DFT results

Q: What does DFT-PBEsol give for ordered InSb₀.₅P₀.₅ (space group #115)?
A: The bulk modulus B is 52 GPa.

Q: What does DFT-PBEsol give for the (1 1 0) surface of L21 ZrCo₂Al (slab thickness = 10.6 Å)?
A: The magnetic moment is 0.00 μB per atom.

Task: estimate the HISS result for a neutral O interstitial in Nb4NiInC2 (space group P-6m2) (32-atom cell).
Answer: DOS within ~0.4 eV of E_F 0.345 states/eV per atom

Q: What does DFT-PBEsol give for CoV (space group #221)?
A: The volume is 11.7 Å³/atom.

Q: What does DFT-r2SCAN give for the (001) surface of Ba2Rh (space group P42/mnm) (11.4 Å film)?
A: The average nearest-neighbor distance is 2.905 angstrom, the extent of the slab's atomic coordinates along the surface normal is 9.180 angstrom and the minimum atomic pair distance r_min is 2.805 angstrom.

Task: estimate the DFT-r2SCAN result for Zn₃Ta₂O₈ (space group #15).
Answer: enthalpy of formation -2.44 eV atom⁻¹

Q: What does HSE06+D3(BJ) give for a sheet of ZrV₂SnSe₈ (space group #5) (1-layer-thick film) (remark: doubtful: it includes the strain energy of another functional's geometry)?
A: The enthalpy of formation is -0.69 eV atom⁻¹.

Task: estimate the DFT-r2SCAN result for Co₃Ga₂Sn₂ (space group #12).
Answer: lattice parameter along the a axis 5.950 angstrom, unit-cell parameter b 11.86 angstrom, c lattice constant 4.329 angstrom, density 8.793 g/cm³, average nearest-neighbor distance 2.495 angstrom and mean bond length at the Sn site for 12-fold coordination 2.788 angstrom